Sr3Nb2O7 (space group I4/mmm), neutral oxygen vacancy defect (Vac_{O}) (site 1 of 3), 24 atoms/cell; PBEsol; density of states within about 0.4 eV of the Fermi energy: 0.424 states/eV per atom
MgCN2 (space group R-3m), chromium replacing magnesium (Cr_{Mg}), substitution level 1/16; r2SCAN; a-axis lattice constant: 3.255 Å; unit cell dimension c: 14.14 Å; ⟨d⟩ from the doped site to its 6 NNs: 2.203 Å; relative change in mean atomic volume: 0.064 %